Within B3LYP-D4/C-PCM with 12 explicit outer waters, [CoF$_3$(H$_2$O)$_3$]⁻ dissolved in water (six-coordinate octahedral, total spin 3/2) is found to have a mean bond length from Co to F of 2.076 Å, a mean bond length from Co to water of 2.159 Å, a number of hydrogen bonds donated to the outer waters of 6 and a number of hydrogen bonds accepted from the outer waters of 9.